- ordered Ta0.5Nb0.5B2 in Pmmm, orthorhombic: HSEsol+SOC (remark: doubtful: it includes the strain energy of another functional's geometry) energy relative to the P6/mmm order -0.053 meV/atom
- Pd2Mn in C2/m, monoclinic: GGA-PBEsol formation energy -0.20 eV per atom
- IrTi3N in Pm-3m, cubic: r2SCAN-L density of states within about 0.2 eV of the Fermi level 0.734 states/eV per atom
- Co2Pb3 in P-3m1: r²SCAN density 11.39 g/cm³, mean distance to the nearest neighbour 2.656 Å, lattice constant a 4.806 Å, lattice constant c 5.388 Å, mean distance from the Pb site to its first shell of neighbours 3.052 Å